formula  space group  theory  remark  energy of mixing from Ge5SiC2 and Sn5SiC2 in the Pm structure [meV/atom]
Sn3Ge2SiC2  Pm  vdW-DF2  doubtful: it includes the strain energy of another functional's geometry  39.91